P42/nmc tetragonal ZrO2 containing 12.5% silicon on the metal sites, 0 GPa, Zr28Si4O64 quasirandom supercell, single configuration
functional: HSE
remark: the same calculation in r2SCAN+rVV10 missed its lab check; the tetragonal cell is distorted, and is tetragonal only on average
tr(ε^S)/3 (static, relative): 27.4
ε_min^S (static, smallest principal value): 18.9
intermediate principal static dielectric constant (strain-clamped): 30.8
ε_max^S (static, largest principal value): 32.6